Simulation summary

PBEsol gives a neutral vacancy on the Pd sublattice (V_{Pd}) in trigonal Y3PtPd2In3 (space group P31m) (27-site supercell) a density of states within about 0.4 eV of the Fermi level of 0.663 states/eV per atom.
optB88-vdW gives the (101) face of tetragonal Hf5NbRu4 (space group P4/mmm) (t_film = 12.6 Å) a density of states within about 0.2 eV of the Fermi level of 0.595 states/eV per atom.